formula, symmetry, system, method, remark, result
strontium calcium germanide SrCa3Ge4, "Cm, No. 8", -, HSE06 hybrid DFT, -, theoretical band gap 0.0 eV
Li4NCl, "R-3m, No. 166", -0.5% equibiaxial strain in (0001), PET-OMat-S (machine-learned potential), -, mean lattice thermal conductivity at 300 K 2.621 W/(m K); lattice thermal conductivity across the c axis at 300 K 2.981 W/(m K); lattice thermal conductivity along the c axis at 300 K 1.903 W/(m K); mean lattice thermal conductivity at 300 K with a single isotope of each element 2.646 W/(m K)
CuFr5O2Po, "P4/mmm, No. 123", -, GGA-PBEsol, -, energy of formation -0.9 eV per atom
cesium potassium mercury selenide CsKHgSe2, "I-4m2, No. 119", -, r2SCAN meta-GGA, -, hole mass (harmonic mean over directions) 0.286 m_e
hafnium zirconium molybdenum silicide HfZrMo2Si2, "I4mm, No. 107", -, HSE06 hybrid DFT, -, density of states within about 0.2 eV of the Fermi level 0.394 states/eV per atom
AlBN2, "P-4m2, No. 115", 10 GPa, SevenNet-0+D3(BJ) (machine-learned potential), -, volume 8 Å³ per atom
sodium gallium indium iodide NaGaIn2I6, "R-3, No. 148", -, PET-MAD-S 1.6 (machine-learned potential), without LO-TO splitting, top optical phonon 145 cm⁻¹
In5P3Sb2, "Imm2, No. 44", -, r2SCAN meta-GGA, -, volume 29 Å³ per atom
lanthanum copper silicide La2CuSi3, "P-6m2, No. 187", -, GGA-PBEsol, -, resistivity from phonons at 300 K (in the basal plane) 29.67 μΩ cm; resistivity from phonons at 300 K (along c) 228.3 μΩ cm; electrons' mean free path at 300 K 4.609 nm
intermetallic TiNiPtAl, "F-43m, No. 216", -, r2SCAN meta-GGA, -, volume 14 Å³ per atom
Li3PS4, "P-43m, No. 215", -, B1WC, -, theoretical band gap 4.4 eV
intermetallic Ta3ZrW2, "P4/mmm, No. 123", -, HSE06 hybrid DFT, -, lowest optical phonon at the zone centre (negative if imaginary) 50.85 cm⁻¹
Sn2SeS, "Pmc2_1, No. 26", -, r²SCAN+rVV10, -, volume 26 Å³ per atom
intermetallic TaTiFe4, "F-43m, No. 216", -, SevenNet-0 (machine-learned potential), -, energy of formation -0.3 eV per atom
MgAg2SnSe3Te, Cm, -, GGA-PBEsol, -, lowest optical phonon at the zone centre (negative if imaginary) 28.91 cm⁻¹
ZnBeSTe, "R3m, No. 160", uniaxial strain ∥ [0001]: -0.8%, PBEsol on HSE06 bands + spin-orbit coupling, -, "electron mobility at 300 K (mean over directions) 116.2 cm²/(V s); electron mobility at 300 K (along the stress) 147.5 cm²/(V s); electron mobility at 300 K (across the stress, on average) 100.6 cm²/(V s); hole mobility at 300 K (mean over directions) 190.9 cm²/(V s); hole mobility at 300 K (along the stress) 71.34 cm²/(V s); hole mobility at 300 K (across the stress, on average) 250.7 cm²/(V s)"
hafnium nitride Hf4N, "Pm-3m, No. 221", "uniaxial ε_[001] = -2.25%, ε⊥ = 0", HSE06 hybrid DFT, without LO-TO splitting, top optical phonon 533 cm⁻¹
Sr2AuP, Fm-3m, -, r²SCANh, -, theoretical smallest direct gap 1.635 eV
ScHfSb, P4/nmm, -, r2SCAN meta-GGA, -, volume 23 Å³ per atom
CdZnMgSe2Te, "Cm, No. 8", -, SCAN+rVV10, doubtful: it includes the strain energy of another functional's geometry, energy of mixing from MgZn2Se2Te and MgCd2Se2Te in the P3m1 structure 0.242 meV/atom
cadmium mercury selenide Cd2HgSe3, "Imm2, No. 44", -, GGA-PBEsol, without LO-TO splitting, top optical phonon 191 cm⁻¹
strontium lanthanum yttrium oxide Sr3LaY3O9, "R3, No. 146", -, r2SCAN meta-GGA, -, density 5.031 g/cm³; mean distance to the nearest neighbour 2.279 Å; lattice constant a 5.984 Å; lattice constant c 25.94 Å; mean distance from the Sr site to its first shell of neighbours 2.621 Å
intermetallic Ta3Mo5, "Im-3m, No. 229", using the V3Mo5 cell parameters, r2SCAN meta-GGA, -, mean distance to the nearest neighbour 2.670 Å; mean distance from the Ta site to its 8 nearest neighbours 2.670 Å
Ni2Cu2InSn, I4mm, -, GGA-PBEsol, -, elastic constant C33 179.6 GPa; elastic constant C44 49.29 GPa; Poisson's ratio (Hill average) 0.369; longitudinal speed of sound in a polycrystal 4.488 km/s; transverse speed of sound in a polycrystal 2.044 km/s; elastic Debye temperature 281.8 K